Calculated properties

As1 F1 La1 Rh1 (space group No. 129) / DFT (r2SCAN) (remark: metallic, and in good metals electrons carry most of the heat) / K/μ: 1.87 / longitudinal sound velocity: 5.12 km/s / sound velocity v$_T$ (shear mode): 2.86 km/s / mean sound speed: 3.19 km/s / Debye temperature (Θ$_D$): 364 K / theoretical minimum κ$_L$: 0.89 W m⁻¹ K⁻¹
Ag2 Pt2 S6 U1 (space group No. 12) / hybrid DFT (HSE06) / theoretical energy band gap: 0.39 eV